DD-PBE0 + transition-state theory with r²SCAN prefactors run on H_i in a-InGaZnO₄ (quench rate 3 K/ps), sample #4, 168 atoms (remark: a learned potential made the glass; the activation energy is too high, to judge by measurements) finished: activation energy of diffusion for the defect in the +1 charge state, 100–400 °C = 1.23 eV, log10 of the frequency factor D_0 for diffusion in cm²/s, charge +1, 100–400 °C = -1.3